Calculated properties

r²SCAN+SOC gives As1 Au1 Sr1 in P6̄m2 (ε_biax = +2.4% in the (0001) plane, all other strains zero) an electronic DOS in a window of about ±0.2 eV centered on the Fermi energy of 0.149 states/eV per atom.

rMS-RPBEl predicts that Ir2 Pd1 Si2 in P4/mbm has an electronic DOS in a window of about ±0.2 eV centered on the Fermi energy of 0.336 states/eV per atom.

DFT (LDA) gives S4 Se2 Ta1 W2 in P3m1 (+1.5% equibiaxial strain in (0001)) an electronic DOS in a window of about ±0.2 eV centered on the Fermi energy of 0.288 states/eV per atom.

r²SCAN-L predicts that ordered Sn₀.₅Si₀.₁₂₅Ge₀.₃₇₅ in R3m has an electronic DOS in a window of about ±0.2 eV centered on the Fermi energy of 0.101 states/eV per atom.

hybrid DFT (HSE06) predicts that Ta1 V7 in I4/mmm has an electronic DOS in a window of about ±0.2 eV centered on the Fermi energy of 1.257 states/eV per atom.

rev-vdW-DF2 gives S2 Se4 Ti1 Zr2 in P3m1 an electronic DOS in a window of about ±0.2 eV centered on the Fermi energy of 0.165 states/eV per atom.

mTASK predicts that S3 Sn2 Te3 Zr1 in P3m1 (under uniaxial strain of +1.6% in the [112̄0] direction) has an electronic DOS in a window of about ±0.2 eV centered on the Fermi energy of 0.148 states/eV per atom.

DFT (r2SCAN) predicts that ordered Hf₁.₅Ti₁.₅Ir in R32 has an electronic DOS in a window of about ±0.2 eV centered on the Fermi energy of 1.127 states/eV per atom.